Computed values

Calculations on BaBiAsO6 [P312, #149] with LDA yield an atomic volume of 15 Å³/atom.

Calculations on Cd2Sn2PSb3 [C2, #5] with GGA-PBEsol yield an atomic volume of 32 Å³/atom.